PET-OMat-S (machine-learned potential) gives PtRhCu2 in Cmmm a VRH shear modulus G of 62.60 GPa, a Hill-averaged Young's modulus of 168.6 GPa, a ν_VRH of 0.346, a longitudinal wave speed cL in a polycrystal of 4.508 km s⁻¹, a shear sound speed (polycrystalline) of 2.186 km s⁻¹ and a Debye temperature derived from elastic moduli of 307.4 K.